- MoNbHf₄N₆ (space group No. 38): DFT (r2SCAN) volume 11.2 Å^3/atom
- AgZrGe (space group No. 139): DFT (r2SCAN) volume 18.5 Å^3/atom